lone Re atom on a substrate-free pristine 1T-SnS₂ single layer / RPBE on r²SCAN+rVV10 geometries (remark: not checked against measurements; a lower state that displaces an atom of the sheet isn't counted) / barrier to cross the sheet from its most stable binding site: 2.20 eV
one Zr atom on free-standing monolayer 1H-MoTe2 with O in place of one Te of the upper face / HSE06+rVV10 on r²SCAN+rVV10 geometries (remark: not checked against measurements; assumes that the spin changes freely; at its deepest site the atom has taken the place of one Mo, which it pushed off) / barrier to cross the sheet from its most stable binding site: 4.87 eV
one Nb atom on free-standing pristine monolayer 1T-SnS2 / rev-vdW-DF2 on r²SCAN+rVV10 geometries (remark: not checked against measurements; may not be converged; assumes that the spin changes freely; a lower state that displaces an atom of the sheet isn't counted) / barrier to cross the sheet from its most stable binding site: 1.33 eV
single Zr atom on free-standing ML h-BN with an N-rich 5-7 tilt grain boundary (N-N bonds, misorientation 21.8°) / RPBE on r²SCAN+rVV10 geometries (remark: not checked against measurements; the highest hop lies on one face, not in the crossing; assumes that the spin changes freely) / barrier to cross the sheet from its most stable binding site: 4.32 eV
lone Re atom on a substrate-free pristine 1T-ZrS₂ single layer / r²SCAN+rVV10 (remark: not checked against measurements) / barrier to cross the sheet from its most stable binding site: 1.80 eV
free-standing monolayer 1H-MoS₂ with one Re_Mo substitutional defect and one adsorbed Pt atom / RPBE on r²SCAN+rVV10 geometries (remark: not checked against measurements; the top is a crossing of two electronic states; a lower state that displaces an atom of the sheet isn't counted) / barrier to cross the sheet from its most stable binding site: 4.31 eV
Zr single atom on defective free-standing 1H-MoSe₂ monolayer with one missing Mo atom / r²SCAN+rVV10 (remark: not checked against measurements; leaving the opening costs more) / barrier to cross the sheet from its most stable binding site: 6.44 eV
one niobium atom on free-standing monolayer 1H-MoTe₂ with oxygen in place of one tellurium of the upper face / HSE06+rVV10 on r²SCAN+rVV10 geometries (remark: not checked against measurements; the top is a crossing of two electronic states; assumes that the spin changes freely) / barrier to cross the sheet from its most stable binding site: 4.41 eV
free-standing graphene with a Stone-Wales defect and one N atom / r²SCAN+rVV10 (remark: r2SCAN+rVV10 missed the one such barrier measured; bonds of the sheet break open; only between two bound sites, not for getting free; leaving the opening costs more) / energy barrier for crossing the sheet from the most stable site: 2.32 eV
one gold atom on an unsupported 1H-MoTe₂ monolayer with a pair of tellurium vacancies stacked directly above one another in the two faces / rev-vdW-DF2 on r²SCAN+rVV10 geometries (remark: not checked against measurements; leaving the opening costs more; at its deepest site the atom has taken the place of one Mo, which it pushed off) / barrier to cross the sheet from its most stable binding site: 0.72 eV
Cd adatom on a free-standing 1T-SnS₂ monolayer containing a single top-layer S vacancy / rev-vdW-DF2 on r²SCAN+rVV10 geometries (remark: not checked against measurements; may not be converged; a lower state that displaces an atom of the sheet isn't counted) / barrier to cross the sheet from its most stable binding site: 1.22 eV
one Y atom on free-standing monolayer 1H-MoSe2 with a vacancy of one Mo and all its six Se neighbours / RPBE on r²SCAN+rVV10 geometries (remark: not checked against measurements; the empty opening is metastable; leaving the opening costs more) / barrier to cross the sheet from its most stable binding site: 0.35 eV